r2SCAN+rVV10 predicts that Ba2AuZrTe5 (Cmc21) has a ⟨V_Bader⟩(Ba) of 27.5 Å^3, a ⟨V_Bader⟩(Au) of 26.4 Å^3, a ⟨V_Bader⟩(Zr) of 15.5 Å^3 and a ⟨V_Bader⟩(Te) of 40.1 Å^3.
DFT-r2SCAN predicts that Ni5ZnB2 (Immm) has a ⟨V_Bader⟩(Ni) of 10.6 Å^3, a ⟨V_Bader⟩(Zn) of 11.9 Å^3 and a ⟨V_Bader⟩(B) of 7.2 Å^3.